DFT results

Crystal	Symmetry	System	Functional	Result
β-Y2Si2O7	C2/m, monoclinic	Sn incorporated on the Si sublattice (Sn_Si), 1/6 substitution	GW (G₀W₀@HSE06)	calculated maximum gap around the Fermi energy 7.209 eV; calculated highest occupied to lowest unoccupied eigenvalue gap 7.209 eV
KNa2Au3P2	R-3m, rhombohedral	Ge incorporated on the P sublattice (Ge_P), 1/16 substitution	DFT (PBEsol)	substitution energy 1.1 eV
YPd3S4	Pm-3n, cubic	P incorporated on the S sublattice (P_S), 1/16 substitution	r2SCAN meta-GGA	cell parameter a 6.670 Å; mean distance between the dopant and its 3 nearest neighbours 2.330 Å; ΔV_atom/V_atom -0.066 %
Cd7HgS8	P3m1	neutral Cd vacancy (site 4 of 7), 48-atom cell	r2SCAN meta-GGA	average outward movement of the atoms coordinating the defect site -0.075 Å; maximum change in position of a host atom 0.122 Å